With DFT-HSE06, we obtain for a (10-11)-oriented slab of Au4InGa2 (~11 Å thick, indexed on the ordered crystal's axes, outermost Ga replaced by Si) a calculated band-gap energy of 0.0 eV.
Calculations on a (101) film of VPd3Cu2 (about 13 Å thick ({301} on the underlying tetragonal axes), with Zn for the outermost Cu) with DFT-r2SCAN yield a calculated band-gap energy of 0.0 eV.
Calculations on Ca5Ir3O12 [P-62m] with PBEsol+SOC yield a calculated band-gap energy of 0.0 eV.
With DFT-HSE06, we obtain for IrPtSi [P4/nmm] a calculated band-gap energy of 0.0 eV.
With DFT-HSE06, we obtain for a (10-10)-oriented surface of Cs2LaAgI6 [P-3m1] (14.5 Å thick layer) a calculated band-gap energy of 3.5 eV.
With r2SCAN+D3(BJ), we obtain for the (11-20) surface of RhCu3Al6 [P3m1] (4.1 Å film) a calculated band-gap energy of 0.0 eV.
With DFT-HSE06, we obtain for a (010)-oriented slab of La5RuSn2 (~12 Å thick, indexed on the ordered crystal's axes, outermost La replaced by Y) a calculated band-gap energy of 0.0 eV.
With DFT-HSE06, we obtain for Sr3In3SnGe2H3 [R3] a calculated band-gap energy of 0.9 eV.
Calculations on the (11-20) surface of LaPdGaAl [R3m] (8.5 Å film) with MGGAC yield a calculated band-gap energy of 0.0 eV.
With DFT-r2SCAN, we obtain for a (10-10)-oriented surface of Y6RuGa2 [P-62m] (13.4 Å thick layer) a calculated band-gap energy of 0.0 eV.
With DFT-r2SCAN, we obtain for a (100)-oriented surface of YSc4N5 [I4/m] (3.6 Å thick layer) a calculated band-gap energy of 1.3 eV.
Calculations on a (110)-oriented slab of ScIrGa2 (~8 Å thick, indexed on the ordered crystal's axes, outermost Sc replaced by Hf) with DFT-HSE06 yield a calculated band-gap energy of 0.0 eV.
With DFT-PBEsol, we obtain for Pb3SnS3Se [R3m] (remark: doubtful: the gap is so narrow that the bands may be crossed or inverted) a calculated band-gap energy of 0.1 eV.
Calculations on Zr3TiO8 [Cm] with DFT-HSE06 yield a calculated band-gap energy of 5.2 eV.
Calculations on a (001)-oriented surface of Ti4C2O [C2/m] (9.2 Å thick layer) with DFT-HSE06 yield a calculated band-gap energy of 0.0 eV.
With DFT-PBEsol, we obtain for a (110)-oriented surface of HfAuIn [I4/mmm] (4.8 Å thick layer) a calculated band-gap energy of 0.0 eV.